Simulation summary

According to r2SCAN+rVV10, PdRb<sub>2</sub>F<sub>5</sub> [P4/mmm] has a cell volume per atom of 18.6 Å³/atom.

At the r2SCAN level, Ta<sub>3</sub>GdO<sub>9</sub> [Pnma] shows a cell volume per atom of 11.8 Å³/atom.

According to r2SCAN, TiMoAs2 [Pmc21] has a cell volume per atom of 16.7 Å³/atom.

According to HSE06+D3, Au<sub>3</sub>SbN<sub>20</sub>O<sub>56</sub> [P-1] has a cell volume per atom of 13.3 Å³/atom.